Computed values

Formula	Symmetry	Case	Theory	Average volume per atom [Å^3/atom]
TaRhCo2	P4/mmm	-	PET-OMat-S (machine-learned potential)	13.0
Nb2V2Pt	Pm	ordered Pm structure with 55% unlike-atom pairs	r2SCAN	15.6